Simulation summary

Within HSE, an Ir dopant on a Co site (IrCo) (site 1 of 3) in monoclinic RuCo<sub>5</sub>Al<sub>6</sub> intermetallic in C2/m, monoclinic (sublattice concentration 1/15) is found to have a substitution energy E<sub>sub</sub> of -1.43 eV.
Within PET-MAD-S 1.6 (machine-learned potential), a Nb dopant on a Ta site (NbTa) in trigonal titanium tantalum indium carbide (Ti<sub>3</sub>TaIn<sub>2</sub>C<sub>2</sub>) in P3m1, trigonal (sublattice concentration 1/4) is found to have a substitution energy E<sub>sub</sub> of -0.12 eV.